First-principles data

Within hybrid DFT (HSE06), near-interface C_O in a-SiO2/a-InGaZnO4 (model 2) (3.4 Å from interface 2 on the amorphous InGaZnO4 side) (remark: one site in one model; one charge is only metastable; the glass itself may hold the carrier; includes a wider rearrangement of the stack; this method missed its lab check) is found to have an ε(+2/+1) − E_VBM, a-InGaZnO4 of 3.19 eV and an ε(0/-1) − E_VBM, a-InGaZnO4 of 2.63 eV.